beta-Ga2O3, Br atom occupying an O lattice site, threefold-coordinated O site with two octahedral Ga neighbors, +1 charge state, free-carrier scattering neglected, defect concentration 1 × 10²⁰ cm⁻³ by HSE06 (partly with r2SCAN force constants) + T-matrix and Boltzmann transport (remark: the same calculation in r2SCAN missed its lab check on dopants that give free carriers; the defect's scattering is probably a little low; the longest shear waves are probably too slow) → mode-averaged phonon-defect scattering rate at ν = 1 THz 0.50 ns⁻¹
ZnInGaO4 (R3m), Si on O's site, ordered model, (1 Zn + 3 In)-coordinated O site, charge +4, Si relaxed off the site, like an interstitial beside a vacancy, no free-carrier scattering, 1e20 defects/cm³ by PBEsol (partly with r2SCAN force constants) + T-matrix and Boltzmann transport (remark: the same calculation in r2SCAN missed its lab check on dopants that give free carriers; the defect's scattering is probably a little low; the real, disordered material conducts heat much less well; rough, as an atom is too loosely held to be harmonic) → mode-averaged phonon-defect scattering rate at ν = 0.5 THz 0.67 ns⁻¹, mode-averaged phonon-defect scattering rate at ν = 1 THz 110 ns⁻¹, mode-averaged phonon-defect scattering rate at ν = 1.5 THz 120 ns⁻¹, mode-averaged phonon-defect scattering rate at ν = 2 THz 260 ns⁻¹, mode-averaged phonon-defect scattering rate at ν = 3 THz 140 ns⁻¹, mode-averaged phonon-defect scattering rate at ν = 4 THz 160 ns⁻¹
3C-SiC, Cu atom occupying a C lattice site, neutral defect with 3 unpaired electrons, concentration 1 × 10²⁰ cm⁻³ by PBEsol (partly with r2SCAN force constants) + T-matrix and Boltzmann transport (remark: the same calculation in r2SCAN missed its lab check; leaves out scattering by the defect's spin or reorientation; from a small supercell, whose images affect the defect strongly) → mode-averaged phonon-defect scattering rate at ν = 2 THz 0.98 ns⁻¹, mode-averaged phonon-defect scattering rate at ν = 3 THz 24 ns⁻¹, mode-averaged phonon-defect scattering rate at ν = 4 THz 430 ns⁻¹, mode-averaged phonon-defect scattering rate at ν = 6 THz 60 ns⁻¹, mode-averaged phonon-defect scattering rate at ν = 8 THz 130 ns⁻¹, mode-averaged phonon-defect scattering rate at ν = 12 THz 130 ns⁻¹
MgO (Fm-3m), interstitial Zn, neutral, 1e20 defects/cm³ by r2SCAN + T-matrix and Boltzmann transport (remark: this method missed its lab check) → mode-averaged phonon-defect scattering rate at ν = 2 THz 8.9 ns⁻¹, mode-averaged phonon-defect scattering rate at ν = 3 THz 440 ns⁻¹, mode-averaged phonon-defect scattering rate at ν = 4 THz 160 ns⁻¹, mode-averaged phonon-defect scattering rate at ν = 6 THz 280 ns⁻¹, mode-averaged phonon-defect scattering rate at ν = 8 THz 300 ns⁻¹, mode-averaged phonon-defect scattering rate at ν = 12 THz 310 ns⁻¹
diamond cubic Si (Fd-3m), interstitial Co, charge +1, 2 unpaired electrons, no free-carrier scattering, 1e20 defects/cm³ by HSE06 (partly with r2SCAN force constants) + T-matrix and Boltzmann transport (remark: the same calculation in r2SCAN missed its lab check on dopants that give free carriers; leaves out scattering by the defect's spin or reorientation) → mode-averaged phonon-defect scattering rate at ν = 1 THz 0.13 ns⁻¹, mode-averaged phonon-defect scattering rate at ν = 1.5 THz 0.84 ns⁻¹, mode-averaged phonon-defect scattering rate at ν = 2 THz 3.8 ns⁻¹, mode-averaged phonon-defect scattering rate at ν = 3 THz 62 ns⁻¹, mode-averaged phonon-defect scattering rate at ν = 4 THz 97 ns⁻¹, mode-averaged phonon-defect scattering rate at ν = 6 THz 65 ns⁻¹